At the Stillinger-Weber (force field) level, Zn2SeS [P2, #3] (remark: doubtful: it relaxed to a cell whose proportions differ from the given one's by over 8%) shows a highest Γ-point phonon frequency of the simulation cell of 441.9 cm-1.
At the DFT (PBEsol) level, Al6P4SbAs [Cm] shows a highest Γ-point phonon frequency of the simulation cell of 435.1 cm-1 and a mixing energy relative to Al3P2As and Al3P2Sb in the Imm2 structure of 5.296 meV per atom.
According to MACE-MPA-0 (machine-learned potential), rock-salt aluminum nitride has a highest Γ-point phonon frequency of the simulation cell of 712.8 cm-1.
At the MACE-MPA-0+D3(BJ) (machine-learned potential) level, HfZr2TiSO7 [C2] shows a highest Γ-point phonon frequency of the simulation cell of 738.1 cm-1.